Computed values

| Formula | Space group | System | Functional | Remark | Result |
|---|---|---|---|---|---|
| Mo3Si | #223 | bromine trapped by the molybdenum vacancy, Br next to 6 Mo and 3 Si | r²SCAN | - | Bader charge of Br -0.68 e; Bader volume of Br 16.5 Å³ |
| Al | #225 | migration of the Br interstitial, at the highest saddle for diffusion in three dimensions, Br next to 8 Al, host Al displaced off the lattice sites | r²SCAN | - | Bader charge of Br -1.42 e; Bader volume of Br 23.2 Å³ |
| amorphous Ta2O5 bearing 4.7 OH groups per square nanometer | - | Br atom (bonded to Ta of the surface; accepting an H bond from O) of reacted HBr (split into Br (on Ta) and H (on O)), coverage 0.79 per nm² | r2SCAN on r2SCAN+rVV10 geometries | one small patch, and a learned potential made the glass; the surface is metastable, as it has a lower form; other products may be lower | Bader charge of Br (ground state) -0.66 e; Bader charge of Br (with the core hole, counting its charge) 0.07 e; adsorbate's gain of Bader electrons with the core hole (which overstates the charge transfer) 0.27 |